Simulation summary

Task: estimate the DFT (r2SCAN) result for Mn1 O6 Te1 Tl2 [P-31c].
Answer: mass per unit volume 6.54 g/cm³, formation energy with respect to competing phases -48 meV per atom and E_coh 4.03 eV per atom

Q: What does DD-r2SCANH with spin-orbit coupling give for Ga1 Si1 Te1 [R-3m]?
A: The computed band-gap energy is 1.20 eV.